monoclinic YScIn₂N₄ (C2, #5) / PBE / formation energy: -0.72 eV atom⁻¹
Ge3Si7 (Imm2), -1.5% biaxial strain in the (001) plane / PET-OMAD-S (machine-learned potential) / total energy per atom referenced to zero strain: 3.926 meV per atom / mean in-plane stress σ∥ (positive = tensile): -2.075 GPa
cubic CoAuCuIn (F-43m, #216) / PET-OMat-S (machine-learned potential) / lowest optical phonon frequency at Γ (imaginary shown as negative): 121.0 cm-1
monoclinic WV₃SeTe₇ (Pm, #6), -0.5% biaxial strain parallel to (001) / rev-vdW-DF2 / density of electronic states g(E) within roughly 0.4 eV on either side of the Fermi level: 0.648 states/eV per atom / total energy per atom referenced to zero strain: 0.485 meV per atom / mean in-plane stress σ∥ (positive = tensile): -0.662 GPa
hexagonal Sr₃VCr₂O₉ (P6₃/mmc, #194) / PBE+U / net magnetization: 0.00 μB/atom
orthorhombic AgAuTe (Cmcm, #63) / WC / calculated Eg: 0.00 eV
rhombohedral MgZn₅O₆ (R3, #146) / rigid-ion Morse (force field) / c44: 42.51 GPa / Poisson's ratio (Hill): 0.381 / longitudinal acoustic velocity (polycrystalline average): 6.067 km s⁻¹ / S-wave velocity of the polycrystalline material: 2.660 km s⁻¹ / Debye temperature ΘD from the average sound velocity: 393.9 K
cubic GaAlO₃ (Pm-3m, #221) / PBEsol / formation energy: -1.62 eV atom⁻¹
orthorhombic Sn₃Pb₃Si₂ (Pmm2, #25), P = 1 GPa / r2SCAN / V/N: 32.7 Å³ per atom
Sc2InAl2N5 (Immm), at 3 GPa / PBEsol / V/N: 10.3 Å³ per atom
rhombohedral PtAgCu₃ (R3m, #160), +2.4% biaxial strain parallel to (11-20) / PBE / out-of-plane strain normal to (11-20): -1.599 %
monoclinic Al₂B₃N₂P₃ (Cm, #8), +3% axial strain in the [010] direction / LDA / a-axis length: 19.25 Å / lattice constant b: 3.094 Å / unit-cell parameter c: 4.064 Å / density ρ: 2.902 g/cm3 / average nearest-neighbor distance: 1.770 Å / minimum first-shell distance around N: 1.494 Å
antiperovskite Na₃OCl, -1% biaxial strain parallel to (111) / GW (G0W0 from PBEsol) / calculated min. direct gap: 4.171 eV
trigonal ordered In₀.₂₅Ga₀.₇₅Se (P3m1, #156), -2.4% axial strain in the [11-20] direction / PBE+D3(BJ) / a-axis length: 3.827 Å / unit-cell parameter c: 16.16 Å / density ρ: 5.265 g/cm3 / average nearest-neighbor distance: 2.503 Å / minimum first-shell distance around Ga: 2.445 Å / distance from Ga to its farthest first-shell neighbor: 2.617 Å
GeSb2SeTe3, sheet, -1.2% biaxial strain in its plane / PBEsol / average nearest-neighbor distance: 2.902 Å / distance between the outermost atomic planes: 10.76 Å / minimum first-shell distance around Se: 2.973 Å / distance from Se to its farthest first-shell neighbor: 2.977 Å
α-quartz SiO2 (P3221), +2% biaxial strain in the (0001) plane, other dimensions held / PBE0@PBE / calculated Eg: 8.15 eV; vs measured: unstrained SiO2 (quartz, P3121): band gap 9.0 eV (approximate)